Compound  Symmetry  Case  Method  Remark  Theoretical largest E_g near the Fermi energy [eV]  Theoretical HOMO-LUMO gap [eV]  experiment
zinc-blende ZnS  F-43m  Pt substituting for Zn, 1 in 16  hybrid DFT (HSE06)  doubtful: the run may have ended in a false, metastable or unconverged electronic or spin state  1.302  0.384  undoped ZnS (sphalerite, F-43m): band gap 3.6 eV